WP (tungsten phosphide) [P-6m2, #187], ε_biax = +3% in the (0001) plane
functional: DFT (PBEsol)
lowest optical-branch frequency at the BZ center (negative for an imaginary mode): 372.3 cm-1

CaPbZr2O6 [Pmm2, #25]
functional: MACE-MPA-0 (machine-learned potential)
lowest optical-branch frequency at the BZ center (negative for an imaginary mode): 36.28 cm-1